Calculated properties

We ran r²SCAN on a neutral Ir antisite on the Ti site (Ir_Ti) in Ti3Ir2Zn3 (P-62m) (24-atom simulation cell) and found that its average outward displacement of the defect's nearest neighbors is -0.016 angstrom and its largest host-atom relaxation distance is 0.092 angstrom.
When a neutral Ag vacancy in Rb5AgSb2 (R-3m) (32-atom cell) is calculated with r²SCAN, the average outward displacement of the defect's nearest neighbors is -0.126 angstrom and the largest host-atom relaxation distance is 0.126 angstrom.
We ran r²SCAN on a neutral Si vacancy (V_Si) (site 4 of 4) in SnSi2 (P2/m) (24-atom simulation cell) and found that its average outward displacement of the defect's nearest neighbors is -0.419 angstrom and its largest host-atom relaxation distance is 1.623 angstrom.
When a neutral Ge vacancy (V_Ge) (site 8 of 8) in TaNb2MoGe8 (Pm) (24-atom simulation cell) is calculated with r²SCAN, the average outward displacement of the defect's nearest neighbors is -0.027 angstrom and the largest host-atom relaxation distance is 0.127 angstrom.
When a neutral O vacancy (V_O) (site 1 of 4) in SnGeSi2O8 (P2) (24-atom simulation cell) is calculated with HSE06, the average outward displacement of the defect's nearest neighbors is -0.051 angstrom and the largest host-atom relaxation distance is 0.363 angstrom.
We ran r²SCAN on a neutral Ir vacancy (site 1 of 2) in BaIr (P63/mmc) (32-atom cell) and found that its average outward displacement of the defect's nearest neighbors is 0.194 angstrom and its largest host-atom relaxation distance is 0.194 angstrom.
When a neutral Mg antisite on the Sr site (Mg_Sr) (site 1 of 2) in Sr3Mg3Ga8 (C2/m) (28-atom simulation cell) is calculated with r²SCAN, the average outward displacement of the defect's nearest neighbors is -0.034 angstrom and the largest host-atom relaxation distance is 0.077 angstrom.
We ran r2SCAN+D3(BJ) on a neutral S vacancy (V_S) (site 1 of 4) in Sn4GeS4Se6 (P3m1) (45-atom simulation cell) and found that its average outward displacement of the defect's nearest neighbors is 0.354 angstrom and its largest host-atom relaxation distance is 1.184 angstrom.
We ran PBEsol on a neutral Se vacancy (V_Se) (site 1 of 2) in Cr4SnSe8 (R-3m) (26-atom simulation cell) and found that its average outward displacement of the defect's nearest neighbors is 0.242 angstrom and its largest host-atom relaxation distance is 0.243 angstrom.
When a neutral Bi vacancy (site 2 of 3) in Bi3SbSeTe5 (Cm) (30-atom cell) is calculated with r2SCAN+D3(BJ), the average outward displacement of the defect's nearest neighbors is -0.037 angstrom and the largest host-atom relaxation distance is 0.285 angstrom.
When a neutral Cu-on-Au antisite (next to 2 Au and 10 Cu) in Au3Cu7 (P-1) (30-atom cell) is calculated with r²SCAN, the average outward displacement of the defect's nearest neighbors is -0.059 angstrom and the largest host-atom relaxation distance is 0.083 angstrom.
We ran r²SCAN on a neutral Pt antisite on the As site (Pt_As) (6-fold site) in BaPt2As2 (I4/mmm) (30-atom simulation cell) and found that its average outward displacement of the defect's nearest neighbors is 0.048 angstrom and its largest host-atom relaxation distance is 0.294 angstrom.
We ran r²SCAN on a neutral Ag vacancy (V_Ag) in Fr2AgF6 (Fm-3m) (36-atom simulation cell) and found that its average outward displacement of the defect's nearest neighbors is 0.662 angstrom and its largest host-atom relaxation distance is 0.662 angstrom.
When a neutral B vacancy in Zr3InB (Pm-3m) (35-atom cell) is calculated with r²SCAN, the average outward displacement of the defect's nearest neighbors is -0.037 angstrom and the largest host-atom relaxation distance is 0.040 angstrom.
We ran r²SCAN on a neutral Rb vacancy (site 1 of 2) in CsRb2YI6 (R3) (30-atom cell) and found that its average outward displacement of the defect's nearest neighbors is 0.015 angstrom and its largest host-atom relaxation distance is 2.702 angstrom.
When a neutral Co antisite on the Sc site (Co_Sc) in Sc2Co3Si (P6_3/mmc) (36-atom simulation cell) is calculated with r²SCAN, the average outward displacement of the defect's nearest neighbors is -0.048 angstrom and the largest host-atom relaxation distance is 0.270 angstrom.